Calculated properties

According to LC-ωPBE, a Ge_2Si≡Ge• centre near the interface of SiO2 on relaxed Si0.25Ge0.75(001) (0.5 Å into the Si0.25Ge0.75 from interface 2, total charge 0, reaction: Ge• + HCl → Ge-Cl + H) (remark: one path at one site in one model; an end point may not be fully relaxed; not checked against measurements) has a reaction energy referenced to isolated reactants, with the products fully separated of 1.16 eV.

According to PBEsol, Zr randomly substituted for W in tungsten (Im-3m) (defect-to-lattice-site ratio 12.0:100) has a typical nearest-neighbor distance d(Zr–Zr) of 2.99 Å, a typical interatomic distance from zirconium to the closest tungsten atom of 2.75 Å and a typical nearest-neighbor distance d(W–W) of 2.70 Å.